With r2SCAN, we obtain for Ni3IrZn4 (space group Pmmm) a mean Ni Bader volume of 12.1 Å^3, a mean Ir Bader volume of 17.9 Å^3 and a mean Zn Bader volume of 10.8 Å^3.
Calculations on Cu2(AsO4)Cl (space group P21/m, monoclinic) with r2SCAN shifted to the HSE06 gap yield a RI (long-wavelength limit) of 1.94, a high-frequency dielectric constant ε∞ of 3.77, a n at 589 nm of 2.01, a long-wavelength Δn of 0.113, a birefringence Δn at 589 nm of 0.138 and a V-number of 17.
Calculations on Sr3Ce2HfN6 (space group C2/m, monoclinic) with r2SCAN yield a minimum hafnium–nitrogen bond distance d_min of 2.29 Å, a minimum cerium–nitrogen bond distance d_min of 2.42 Å and a minimum strontium–nitrogen bond distance d_min of 2.64 Å.
With r2SCAN, we obtain for Ca2Pt3AuGa4 (space group P-4m2, tetragonal) a N(EF) of 0.47 per eV per atom.
Calculations on CsNaTiSe3 (space group Cmcm) with r2SCAN+rVV10 yield an E_above_hull of 11 meV atom⁻¹, a cohesive energy of 3.91 eV atom⁻¹ and a mass density of 4.09 g/cm^3.
Calculations on BiCu2AlS4 (space group I-42m, tetragonal) with r2SCAN yield a Cu quadrupolar coupling constant CQ (absolute value) of 2.24 MHz, a maximum copper nuclear quadrupole resonance (NQR) frequency of 1.12 MHz, an Al-site Vzz of -1.01 ×10²¹ V/m², an electric field gradient asymmetry η at the aluminum nucleus of 0.00, an Al quadrupolar coupling constant CQ (absolute value) of 3.57 MHz and a maximum aluminum nuclear quadrupole resonance (NQR) frequency of 1.07 MHz.
Calculations on Ca3AlSb3 (space group Pnma, orthorhombic) with r2SCAN+rVV10 yield a calculated direct gap Eg^dir of 0.57 eV and a calculated Eg^SOC of 0.38 eV. As measured, Ca3AlSb3 (Pnma) has a band gap of 0.65 eV.
With r2SCAN+rVV10, we obtain for YbLu2Po4 (space group P2/m) a reflectance at a wavelength of 450 nm of 44 %, a reflectance at a wavelength of 550 nm of 38 %, a reflectance at a wavelength of 633 nm of 31 % and a reflectance at a wavelength of 650 nm of 30 %.
With r2SCAN, we obtain for LaAg2O4 (space group C2/c, monoclinic) an effective mass of electrons of 3.00 m_e.
With r2SCAN, we obtain for NaCuF4 (space group P21/c, monoclinic) an effective mass of electrons of 12.00 m_e.
With r2SCAN, we obtain for KAg2SbS3 (space group P-1, triclinic) an elastic tensor component C44 of 10.4 GPa, an elastic tensor component C55 of 14.3 GPa, an elastic tensor component C66 of 10.8 GPa, an elastic tensor component C14 of 0.6 GPa, an elastic tensor component C15 of -3.9 GPa and an elastic tensor component C16 of -6.8 GPa.
With r2SCAN+U, we obtain for CrNb2O6 (space group C2/m) an E_above_hull of 60 meV atom⁻¹ and a mass density of 4.94 g/cm^3.